Computed values

1. chalcopyrite zinc tin diarsenide: DFT (r2SCAN) cell length a 5.864 Å, c-axis lattice parameter 11.77 Å [experimental value: a = 5.852, c = 11.705 Å (tetragonal)]
2. trigonal GaAl2P2As(11-20) slab (space group P3m1, No. 156), film 7.8 angstroms in thickness: DFT (PBEsol) CBM depth below vacuum 4.4 eV
3. cubic Ag4Mg3Li (space group Im-3m, No. 229), neutral Mg vacancy defect (VMg), 32-atom simulation cell, with respect to the elemental phases: PET-MAD-S 1.6 (machine-learned potential) defect formation enthalpy ΔHf 1.6 eV
4. zircon-type scandium orthoarsenate: MACE-MPA-0 (machine-learned potential) bulk modulus B0 140 GPa
5. orthorhombic bismuth oxysulphide (space group Fmmm, No. 69), neutral S vacancy defect (VS), cell size N_atoms = 25: hybrid DFT (HSE06) calculated widest band gap in the vicinity of the Fermi level 1.319 eV, calculated energy gap between occupied and unoccupied states 0.000 eV
6. CuPt-ordered GaInSb2(11-20) slab (space group R3m, No. 160), film 9.1 angstroms in thickness: hybrid DFT (HSE06) CBM depth below vacuum 3.7 eV
7. trigonal MoHfSe3Te (space group P3m1, No. 156), Ta-on-Mo substitution (TaMo), 1 in every 4 substituted: r²SCAN+rVV10 electronic DOS in a window of about ±0.4 eV centered on the Fermi energy 0.459 states/eV per atom
8. trigonal NbMoAs2(10-10) slab (space group P-3m1, No. 164), film 8.6 angstroms in thickness: r²SCAN+SOC workfunction 4.6 eV
9. rhombohedral Sn2SSe(11-20) slab (space group R-3m, No. 166), film 8.3 angstroms in thickness: DFT (PBEsol) valence band maximum below the vacuum level 4.6 eV
10. monoclinic Ge3SiO8 (space group P2, No. 3): DFT (PBE) cell length a 4.309 Å, b lattice parameter 5.331 Å, c-axis lattice parameter 4.758 Å
11. hexagonal TaMoS4 (space group P-6m2, No. 187): r²SCAN+rVV10 electronic DOS in a window of about ±0.4 eV centered on the Fermi energy 0.320 states/eV per atom
12. trigonal Ti2P (space group P31m, No. 157): DFT (PBEsol) cell length a 6.554 Å, c-axis lattice parameter 3.465 Å
13. orthorhombic SnCu2Ag(100) slab (space group Pmmn, No. 59), film 4.4 angstroms in thickness: PET-MAD-S 1.6 (machine-learned potential) specific surface energy 0.9 J/m^2
14. rhombohedral Ga2PSb (space group R3m, No. 160): DFT (PBE) electronic DOS in a window of about ±0.2 eV centered on the Fermi energy 0.046 states/eV per atom
15. half-Heusler lithium zinc nitride(110) slab, film 10.3 angstroms in thickness: PBE+D3(BJ) (remark: doubtful: it includes the strain energy of another functional's geometry) specific surface energy 1.6 J/m^2
16. monoclinic Si3C2Ge(100) slab (space group C2, No. 5), film 9.9 angstroms in thickness: HSE06@PBE calculated band gap 1.1 eV
17. tetragonal Ta8BC3 (space group P422, No. 89): DFT (r2SCAN) V/N 13 Å³ per atom
18. tetragonal ZrMg2O4 (space group I-42d, No. 122): DFT (r2SCAN) formation energy from the elements -3.1 eV per atom
19. indium monoarsenide, slab model of the (110) surface, film thickness ~11 Å: DFT (PBEsol) CBM depth below vacuum 4.2 eV
20. dhcp elemental potassium(10-10) slab, film 12.2 angstroms in thickness: DFT (r2SCAN) (remark: doubtful: it includes the strain energy of another functional's geometry) specific surface energy 0.1 J/m^2 [experimental value: K (Im-3m): mean surface energy = 0.12 J/m²]
21. Sc4AlInN6 (space group C2/m), (010) surface, 14.0 Å film: DFT (PBEsol) valence band maximum below the vacuum level 3.5 eV
22. monoclinic GaScO3(100) slab (space group C2/m, No. 12), film 19.0 angstroms in thickness: DFT (PBE) calculated smallest direct gap 3.417 eV
23. Au2InSb (space group P21/m), (010) surface, 8.6 Å film: r²SCAN+SOC workfunction 4.3 eV
24. Mg4CdS5 (space group I-4m2), (100) surface, 8.1 Å film: hybrid DFT (HSE06) CBM depth below vacuum 3.1 eV